crystal	system	functional	remark	⁷¹Ga NMR quadrupolar coupling parameter C_Q [MHz]
low-density non-crystalline InGaZnO4 (mass density 4.75 g/cm³)	Ga atom (bonded to 4 O at 1.78 to 1.86 Å), quenched sample no. 3, free of defects	HSE06 on r2SCAN geometries	such values missed their lab check; a learned potential made the glass	-13.6